First-principles data

With PBEsol+DMFT, we obtain for the neutral v_O defect (site 2 of 3) in Mn3O8Te [C2/m, monoclinic] (supercell of 36 atoms) (remark: not the ground state) a largest lasting moment of a d shell in the paramagnet of 3.898 μB and a largest instantaneous moment of a d shell of 3.986 μB.